First-principles data

compound & space group & case & theory & nearest-neighbor distance of Os at the dislocation core [Å] & net charge of Os at the dislocation core from Löwdin population analysis [e] & core-centre distance of the minimum-energy site [Å] & excess Voronoi cell volume at its preferred segregation site in the solute-free core [%] \\
\hline
Mo & Im-3m & Os on Mo's site at the 1/2⟨111⟩ edge dislocation, Burgers vector 1/2⟨111⟩, line along ⟨112⟩, glide plane (110), one defect per 7.7 Å of line & DFT (PBEsol) & 2.47 & 0.19 & 0.7 & -3.3 \\